[HSE06 on r2SCAN geometries] amorphous InGaZnO4 of low density (5.24 g/cm³), O atom (bonded to 2 In and 1 Ga; 2.89 Å from the defect) at an O vacancy holding one H (charge +1; as H on metal; the missing O was bonded to 2 In and 1 Ga; nearest metals In at 2.0 Å, Ga at 2.0 Å, In at 2.1 Å, Ga at 3.0 Å and In at 3.5 Å) (remark: such values missed their lab check; a learned potential made the glass): NQCC C_Q for ¹⁷O = 5.25 MHz